FeRu7 [Fm-3m] was studied in MACE-MPA-0 (machine-learned potential), where its lowest optical phonon at the zone centre (negative if imaginary) equals 71.92 cm⁻¹. Y2Pd2O5 [P42/m] was studied in r2SCAN meta-GGA, where its lowest optical phonon at the zone centre (negative if imaginary) equals 111.7 cm⁻¹. tellurium hexafluoride [Im-3m] (under 6 GPa) was studied in HSE06+D3, where its lowest optical phonon at the zone centre (negative if imaginary) equals -109.2 cm⁻¹. CrPd2Au6 [C2/m] was studied in MACE-MPA-0 (machine-learned potential), where its lowest optical phonon at the zone centre (negative if imaginary) equals 69.46 cm⁻¹. LaCu2BiS4 [P2/m] was studied in MACE-MPA-0 (machine-learned potential), where its lowest optical phonon at the zone centre (negative if imaginary) equals -62.65 cm⁻¹. ScBiTe [P4/nmm] was studied in HSE06 hybrid DFT, where its lowest optical phonon at the zone centre (negative if imaginary) equals 39.08 cm⁻¹. Within MACE-MPA-0+D3(BJ) (machine-learned potential), As2SeS2O2 [C2/c] is found to have a lowest optical phonon at the zone centre (negative if imaginary) of 58.41 cm⁻¹. Within DFT (PBEsol), CaP4 [P21/c] is found to have a lowest optical phonon at the zone centre (negative if imaginary) of 70.71 cm⁻¹. Si3Sb4 [P-43m] was studied in DFT (PBEsol), where its lowest optical phonon at the zone centre (negative if imaginary) equals 50.74 cm⁻¹. Within PET-MAD-S 1.6 (machine-learned potential), InGa6As5Bi2 [Imm2] is found to have a lowest optical phonon at the zone centre (negative if imaginary) of 30.39 cm⁻¹. Within PET-OMat-S (machine-learned potential), Lu6ZnAl5 [Cmmm] is found to have a lowest optical phonon at the zone centre (negative if imaginary) of 31.01 cm⁻¹. Within PET-MAD-S 1.6 (machine-learned potential), ordered Sc0.6Al0.4N [I-4m2] is found to have a lowest optical phonon at the zone centre (negative if imaginary) of 122.4 cm⁻¹. H3CdSCl3 [Pm] was studied in PET-MAD-S 1.6+D3(BJ) (machine-learned potential), where its lowest optical phonon at the zone centre (negative if imaginary) equals 52.53 cm⁻¹. CoRuF6 [P312] was studied in MACE-MPA-0 (machine-learned potential), where its lowest optical phonon at the zone centre (negative if imaginary) equals 113.3 cm⁻¹. PbCdSnSe3 [Imm2] was studied in PET-OMat-S (machine-learned potential), where its lowest optical phonon at the zone centre (negative if imaginary) equals -49.30 cm⁻¹. Hf3Ge2SiN8 [R3m] was studied in SevenNet-0 (machine-learned potential), where its lowest optical phonon at the zone centre (negative if imaginary) equals 48.63 cm⁻¹.